Computed values

Q: What does DD-r2SCANH give for Al₂TiO₅ (#62)?
A: The excess of the least direct gap over the band gap by DD-r2SCANH is 0.00 eV.

Task: estimate the DD-r2SCANH with spin-orbit coupling result for BaGa₂SiSe₆ (#1).
Answer: excess of the least direct gap over the band gap by DD-r2SCANH 0.21 eV

Task: estimate the DD-r2SCANH with spin-orbit coupling result for Na₃AlAs₂ (#72).
Answer: excess of the least direct gap over the band gap by DD-r2SCANH 0.07 eV

Q: What does DD-r2SCANH with spin-orbit coupling give for LiScTeSe (#156)?
A: The excess of the least direct gap over the band gap by DD-r2SCANH is 0.45 eV.